crystal, space group, case, observed, theory, rigidity modulus [GPa], elastic modulus [GPa]
Ba2Cr2V3O9, P4/mmm, -, -, GGA-PBE, 114.8, 277
Ni2SrSi2, "I4/mmm, #139", nonmagnetic calculation, -, r²SCAN, 50, 121
HgPbCs2Cl6, "Fm-3m, #225", -, -, r2SCAN+rVV10, 10, 28
A15 V3As, "Pm-3n, #223", -, -, GGA-PBE, 109, 276
NbOBr2 (niobium oxide dibromide), "C2, #5", -, -, r2SCAN+rVV10, 23, 56
Na2GeN2, "C2/c, #15", -, -, r2SCAN+rVV10, 38, 98
zinc-blende beryllium polonide, -, -, -, r2SCAN+rVV10, 35, 85
Ni2LaSi2, "I4/mmm, #139", -, -, GGA-PBE, 61.2, 157
Sn3RhCo2, "Cmmm, #65", -, -, r²SCAN, 77, 197
DyAlB2O6, "C2, #5", -, -, r2SCAN+rVV10, 49, 127
Be15Cu2Sc2, "C2/m, #12", -, -, GGA-PBE, 102, 237
Ti2MgO4, "P-4m2, #115", -, -, GGA-PBE, 63, 168
WLi4O5, "P-1, #2", -, -, r²SCAN, 61.4, 151
PdOs5Re4, "Cm, #8", nonmagnetic calculation, -, r²SCAN, 224, 563
Ag5Zr2Hf2, "I4/mmm, #139", nonmagnetic calculation, -, r²SCAN, 43, 113
CrAlTlF7, "P-1, #2", -, -, r2SCAN+rVV10, 36, 87
aragonite-type strontium carbonate, -, -, "shear modulus 32 GPa (strontianite (aragonite type), single crystal, 298 K, aggregate from single-crystal stiffnesses, Brillouin spectroscopy)", r²SCAN, 33, 85
OsReCr2B2, "Fmm2, #42", -, -, r²SCAN, 157, 397
Th2SbTe, "R-3m, #166", -, -, r²SCAN, 26, 71
Cu2Ni, "I4/mmm, #139", -, -, r²SCAN, 66, 177
YB3O6 (yttrium metaborate), "P2_1, #4", -, -, r²SCAN, 91, 228
Mn2CsP2, "I4/mmm, #139", -, -, r²SCAN, 23, 54
Ag2CsBr3, "Cmcm, #63", -, -, r2SCAN+rVV10, 5, 14
BeCoSc, "Cmcm, #63", -, -, r²SCAN, 54, 140
half-Heusler lanthanum platinum bismuthide, -, -, -, r2SCAN+rVV10, 37, 97
zinc-blende copper(I) chloride, "F-43m, #216", -, "shear modulus 8.9 GPa, Young's modulus 24.8 GPa", r2SCAN+rVV10, 8, 23
Cd2AgCsP2, "C2/m, #12", -, -, r2SCAN+rVV10, 13, 35
Cu2La, "P6/mmm, #191", -, -, r²SCAN, 17, 48
HgSr, "Fd-3m, #227", -, -, r²SCAN, 14, 36
Ir4SrBaGe4, "P4/mmm, #123", nonmagnetic calculation, -, r²SCAN, 60, 147
RuCrYB6, "Imm2, #44", nonmagnetic calculation, -, r²SCAN, 154, 381
antiperovskite La3InN, Pm-3m, -, -, r²SCAN, 45, 112